{"compound": "amorphous SiO2 with 4.1 OH per nm²", "system": "band of the O-H stretch of weakly hydrogen-bonded OH bonded to Si (one mode per cell) at the reacting site after the step O-H* + Si2Cl6 → O-Si(SiCl3)Cl2* + HCl (SiCl3 = trichlorosilyl), 1.5 nm² cell", "method": "r2SCAN+rVV10", "remark": "such values missed their lab check in r2SCAN+rVV10; one small patch, and a learned potential made the glass; the product may have lower forms; rough for a hydrogen-bonded group", "Morse estimate of the anharmonic vibrational wave number [cm⁻¹]": 3507}
{"compound": "β-Si3N4(0001) with 6.0 NH2/nm² and 6.0 NH/nm²", "system": "band of the symmetric N-H stretch of hydrogen-bonded NH2 bonded to Si (one mode per cell) at the reacting site before the step N-MoF5* + N2H4 → N-MoF4(NHNH2)* + HF (earlier: MoF6 binds at N-H and loses F as HF; one surface proton had also moved), in-plane cell area of 1.5 nm²", "method": "r2SCAN+rVV10", "remark": "such values missed their lab check in r2SCAN+rVV10; rough for a hydrogen-bonded group", "Morse estimate of the anharmonic vibrational wave number [cm⁻¹]": 3328}